DFT results

When the (001) face of thenardite (Na$_2$SO$_4$) in Fddd, no. 70 (12.3-Å-thick slab) is calculated with WC, the IP is 6.85 eV. When the (11-20) face of NiFe in R-3m, no. 166 (4.9-Å-thick slab) is calculated with DFT-PBEsol, the density of states N(E) averaged over approximately E$_F$ ± 0.2 eV is 1.062 states/eV per atom, the spin polarization near E$_F$ is -64.12 % and the largest local spin magnetic moment μ$_{spin}$ is 2.906 μB. We ran SevenNet-0 (machine-learned potential) on the (10-10) face of CrMn$_3$Te$_4$ in P-3m1, no. 164 (3.6-Å-thick slab) (remark: not the ground state) and found that its surface formation energy is 0.41 J m⁻². We ran DFT-PBE on the (11-20) face of K$_4$BePAs in R3m, no. 160 (5.7-Å-thick slab) and found that its CBM depth below vacuum is 1.47 eV. We ran DFT-PBE on the (010) face of Cd$_3$HgS$_2$Se$_2$ in Cm, no. 8 (10.8-Å-thick slab) and found that its CBM depth below vacuum is 4.52 eV. When a freestanding sheet of C is calculated with HSEsol, the computed highest occupied to lowest unoccupied eigenvalue gap is 0.000 eV. When the (100) face of ε-Au$_3$In (9.4-Å-thick slab) is calculated with DFT-PBEsol, the density of states N(E) averaged over approximately E$_F$ ± 0.2 eV is 0.383 states/eV per atom. When the (10-10) surface of wurtzite GaAs in P63mc (17.5 Å film) is calculated with DFT-PBE, the computed smallest direct gap is 0.592 eV. As measured, bulk GaAs (cubic, F-43m) has a band gap of 1.42 eV (direct).